Simulation summary

When Na5Er4Si4O16F (space group I-4) (for T = 300 K) is calculated with r2SCAN, the third-order anharmonic force in classically sampled thermal configurations as a percent of the harmonic force is 14, the four-phonon percentage of the total scattering rate of heat-carrying phonons is 16 and the off-diagonal contribution to lattice thermal conductivity in percent is 28.